{"compound": "m-hafnium dioxide", "system": "Fᵢ-Al(Hf) associate", "method": "HSE06", "remark": "Al_Hf–F_i can rearrange into a lower defect; F_i can rearrange into a lower defect", "binding energy Eb (> 0 is attractive) for Al(Hf)⁻¹ + Fᵢ⁻¹ -> (Al(Hf)–Fᵢ)⁻² [eV]": 0.08}
{"compound": "monoclinic ZrO2", "space_group": "P21/c", "system": "Sr on Zr's site next to Ti on Zr's site", "method": "PBE0", "binding energy Eb (> 0 is attractive) for Sr(Zr)⁻² + Ti(Zr)⁰ -> (Sr(Zr)–Ti(Zr))⁻² [eV]": 0.51, "binding energy Eb (> 0 is attractive) for Sr(Zr)⁻² + Ti(Zr)⁻¹ -> (Sr(Zr)–Ti(Zr))⁻³ [eV]": -0.13}